When the Ga_C defect in C (carbon) [Fd-3m, #227] (charge state +1, S = 1, approximately C_3v symmetry) is calculated with DD-PBE0 on HSE06 geometries (remark: such values missed their lab check; probably depends on the cell's size; not corrected for spin contamination), the axial ZFS D_SS from the spin-spin interaction alone is 1202 MHz and the magnitude of the zero-field splitting parameter E (spin-spin contribution only) is 0.00 MHz.